First-principles data

r2SCAN meta-GGA run on ScTm₃S₆ in C2/m, no. 12 finished: density ρ = 5.27 g/cm^3, signed distance to the hull of all other phases (positive above) = 31 meV per atom
r2SCAN+U run on Mn2Fe8O5(PO4)5 in C2/c finished: density ρ = 4.10 g/cm^3, signed distance to the hull of all other phases (positive above) = 19 meV per atom
r2SCAN+rVV10 run on NiMg₂P₂ in I4̄2d, no. 122 finished: density ρ = 3.58 g/cm^3, signed distance to the hull of all other phases (positive above) = 307 meV per atom, crystal binding energy relative to isolated atoms = 3.54 eV/atom, DOS at the Fermi level = 0.34 per eV per atom
r2SCAN meta-GGA run on Co₄Mn₂SiAs in P4/mmm, no. 123 finished: density ρ = 8.24 g/cm^3, signed distance to the hull of all other phases (positive above) = 23 meV per atom, crystal binding energy relative to isolated atoms = 4.44 eV/atom, DOS at the Fermi level = 0.22 per eV per atom
r2SCAN meta-GGA run on Ba2Fe3O7 in P-421m finished: density ρ = 4.74 g/cm^3, signed distance to the hull of all other phases (positive above) = 66 meV per atom, crystal binding energy relative to isolated atoms = 5.31 eV/atom
r2SCAN meta-GGA run on SnYSr₂N₃ in P4̄m2, no. 115 finished: density ρ = 5.29 g/cm^3, signed distance to the hull of all other phases (positive above) = 128 meV per atom, crystal binding energy relative to isolated atoms = 4.56 eV/atom
r2SCAN meta-GGA run on L10 NiPd in P4/mmm finished: density ρ = 10.63 g/cm^3, signed distance to the hull of all other phases (positive above) = 50 meV per atom, crystal binding energy relative to isolated atoms = 4.34 eV/atom, DOS at the Fermi level = 1.29 per eV per atom
r2SCAN+rVV10 run on TiGaBiS₅ in Pna2₁, no. 33 finished: density ρ = 4.62 g/cm^3, signed distance to the hull of all other phases (positive above) = 63 meV per atom, crystal binding energy relative to isolated atoms = 4.14 eV/atom
r2SCAN meta-GGA run on Sr3Ca2O5 in R-3m finished: density ρ = 4.45 g/cm^3, signed distance to the hull of all other phases (positive above) = 27 meV per atom, crystal binding energy relative to isolated atoms = 5.42 eV/atom
r2SCAN+U run on PdCuO₂ in I4₁22, no. 98 finished: density ρ = 7.22 g/cm^3, signed distance to the hull of all other phases (positive above) = -34 meV per atom
r2SCAN+rVV10 run on Cr₂Y₂S₅ in P2₁/c, no. 14 finished: density ρ = 4.09 g/cm^3, signed distance to the hull of all other phases (positive above) = 28 meV per atom, crystal binding energy relative to isolated atoms = 5.23 eV/atom
r2SCAN+rVV10 run on Sn₂Cu₃O₅ in Cmc2₁, no. 36 finished: density ρ = 7.25 g/cm^3, signed distance to the hull of all other phases (positive above) = 112 meV per atom, crystal binding energy relative to isolated atoms = 4.58 eV/atom, DOS at the Fermi level = 0.07 per eV per atom